{"compound": "Fe₆BSi₂", "space_group": "P6̄2m", "system": "(0001) biaxial strain, ε = +3%", "method": "GGA-PBEsol", "volume per atom [Å³/atom]": 10.6}
{"compound": "LaAg2BiS4", "space_group": "P2/m", "method": "r²SCAN", "lattice parameter a [Å]": 6.641, "b-axis length [Å]": 4.135, "unit-cell parameter c [Å]": 7.186, "density ρ [g/cm^3]": 6.293, "avg. NN distance rNN [Å]": 2.807, "∠(a, c) of the conventional cell [deg]": 112.3}
{"compound": "CsCl-type PdAl", "method": "GW (G₀W₀@PBEsol)", "calculated VBM–CBM gap [eV]": 0.00}
{"compound": "Na₄TeO₅", "space_group": "I4", "system": "+1% biaxial strain in (110), no Poisson relaxation", "method": "optB88-vdW", "calculated VBM–CBM gap [eV]": 1.88}
{"compound": "FeGa₅", "space_group": "I4/mcm", "method": "HSE", "calculated VBM–CBM gap [eV]": 0.00}
{"compound": "Lu4SiSe3", "space_group": "I4/mmm", "system": "on the lattice of Y4SiSe3", "method": "GGA-PBEsol", "electronic DOS in a window of about ±0.2 eV centered on the Fermi energy [states/eV per atom]": 0.336}
{"compound": "LaAg₄Al₃", "space_group": "R3̄m", "method": "HSE", "calculated VBM–CBM gap [eV]": 0.00}
{"compound": "CaTl₂Bi₂", "space_group": "I4/mmm", "method": "PET-MAD-S 1.6 (machine-learned potential)", "formation enthalpy [eV atom⁻¹]": -0.26}